Computed values

Within r2SCAN, the fcc Cu Σ27(115)[1-10] symmetric tilt grain boundary with a solute Mg atom (Cu-site substitution at the site of greatest compression, GB area per solute 1.00 nm²) (remark: this method missed its lab check) is found to have an E<sub>seg</sub> vs. substitutional solute in bulk Cu (E<sub>seg</sub> < 0: segregation favored) of 0.24 eV.